Simulation summary

Within PBEsol ΔSCF on r2SCAN+rVV10 geometries, an F atom (bonded to Si; F-Si 1.58 Å) of intact adsorbed SiF4 on bare monoclinic HfO2(-111) (coverage 0.76 per nm²) (remark: its lab check passed, but had no case like this; at best metastable, as a reacted form is lower) is found to have a binding energy E_b of the fluorine 1s level with respect to the vacuum level of the surface without adsorbates (calibrated to one measured line) of 691.55 eV.
The band of the skeletal bend at CH bonded to two C and Hf (mixed with the bend of CH bonded to two C and Hf; skeletal bend at Hf bonded to 10 C, Cl and O; the higher in wavenumber of 2 such; 4 modes per cell) at the reacting site after the step O-H* + HfCp2Cl2 → O-Hf(C5H5)2Cl* + HCl on low-cristobalite SiO2(101) (single-silanol coverage: 4.9 nm⁻²) (1.6 nm² supercell) was studied in r2SCAN+rVV10 (remark: such values missed their lab check in r2SCAN+rVV10; the product may have lower forms), where its intensity-weighted mean harmonic frequency equals 860 1/cm.
Within r2SCAN on HSE06 geometries, the point defect La_Zr in ordered Hf0.5Zr0.5O2 [No. 7] (polar orthorhombic phase, Hf and Zr in alternate (001) planes, charge +1, spin 1, about C1 symmetry, nucleus: Hf with 7 O at 2.02 to 2.27 Å, 8.31 Å from the atom with the most spin) (remark: a lower, rearranged state exists; the defect's images may have set the spin's place) is found to have a Voronoi spin population of the atom of 0.007 electrons.
Within RPBE on rescaled r2SCAN geometries, a free-standing 3.11 nm thick (0001) film of Pt2Al3 [P-3m1] (30 atomic layers, both faces Al-terminated and cut 0.97 Å above the next Pt layer, 300 K, current along [11-20]) (remark: not checked against measurements) is found to have a G_ball/W of 19.3 G₀/nm, a Sharvin conductance per unit cross section G_Sh/A of 0.475 ×10¹⁵ S/m², a per-area ballistic conductance ratio (G/A)/(G/A)_bulk of 1.00 and a CRTA conductivity divided by the bulk value at identical τ of 0.919.
substitutional W on the Hf site near the interface of amorphous HfO2 on monolayer WSe2 (distance to interface 1 = 1.8 Å, in a-HfO2, O coordination number 5) was studied in HSE06+D3(BJ) (remark: one site in one model; includes a wider rearrangement of the stack; this method missed its lab check), where its U_eff = E(q+1) + E(q−1) − 2E(q) at q = +1 equals 0.93 eV.
Within r2SCAN ΔSCF on r2SCAN+rVV10 geometries, a surface Zr atom (bonded to 6 O, and to N of the adsorbate; 1.1 Å below the adsorbate-free surface's top heavy atom) beside the adsorbed product of the step O-H* + Ta(NtBu)(NEt2)3 → O-Ta(NtBu)(NEt2)2* + HNEt2 on hydroxylated m-ZrO2(-111) slab with 4.5 bridge-bonded OH per nm² of surface (0.75 nm⁻² coverage) (remark: its lab check passed, but had no case like this; its calibration, in a metal, may not carry over; the product may have lower forms; less sure for a transition metal in a compound) is found to have a binding energy E_b of the zirconium 3d5/2 level with respect to the vacuum level of the surface without adsorbates (calibrated to one measured line) of 186.10 eV.
A surface Mo atom (bonded to 2 O and 10 Mo, and to Cl of the adsorbate; 1.1 Å below the adsorbate-free surface's top heavy atom; one of 2 alike) beside intact adsorbed WCl5 on Mo(110) with one threefold-site O atom per two top-layer Mo atoms (2×1 periodicity) (0.89 nm⁻² coverage) was studied in r2SCAN on r2SCAN+rVV10 geometries (remark: partly dissociated, with a bond stretched by over 18%; at best metastable, as a reacted form is lower; may include a change of magnetic state), where its Bader charge of Mo with the core hole (hole charge included) equals 0.23 e.
The recoil ejection of RuCl from the surface of clean Ru(0001) surface after addition of 1.3 Cl/nm² (kick along the outward normal to the group fragment of 1 Ru and 1 Cl as a whole with ligands that it shared with its neighbours, which has 9 Ru-Ru and 2 Cl-Ru bonds to the surface and whose Ru lies 1.95 Å below the highest atom, 0.76 nm² cell at 0 K) was studied in PBEsol on r2SCAN geometries (remark: the same calculation in r2SCAN missed its lab check on differences between elements' cohesive energies), where its frozen-atom removal energy (to take neutral fragment of 1 Ru and 1 Cl far away with every atom frozen) equals 10.28 eV.